Formula & Symmetry & Theory & Result \\
\hline
orthorhombic ordered Al$_{0.5}$Ga$_{0.5}$Sb$_{0.75}$P$_{0.25}$ & Cmm2 & r²SCAN & hole effective mass m$_h$* harmonically averaged over directions 0.167 m0; maximum phonon frequency at Γ (simulation cell) 373.6 1/cm; ΔH$_{mix}$ relative to Ga$_4$Sb$_3$P (P-43m) and Al$_4$Sb$_3$P (P-43m) 3.584 meV atom⁻¹ \\
AlNbO4 & Cmmm & GGA-PBEsol & hole effective mass m$_h$* harmonically averaged over directions 1.642 m0; isotropic shear modulus μ (Hill approximation) 119.6 GPa; Hill-averaged Young's modulus 304.2 GPa; Hill-averaged Poisson ratio 0.272; speed of sound (longitudinal, polycrystalline) 8.790 km s⁻¹ \\
cubic Zn$_3$BeS$_4$ & P-43m & GGA-PBEsol & hole effective mass m$_h$* harmonically averaged over directions 0.453 m0; isotropic shear modulus μ (Hill approximation) 40.23 GPa; Hill-averaged Young's modulus 103.9 GPa; elastic stiffness c11 117.4 GPa; elastic stiffness c12 65.86 GPa; elastic stiffness c44 54.20 GPa \\
monoclinic In$_2$ZnCu$_2$Se$_3$S$_2$ & Cm & HSE & hole effective mass m$_h$* harmonically averaged over directions 0.377 m0; ΔH$_{mix}$ relative to Cu$_2$ZnIn$_2$S$_5$ (Cm) and Cu$_2$ZnIn$_2$Se$_5$ (Cm) 2.385 meV atom⁻¹ \\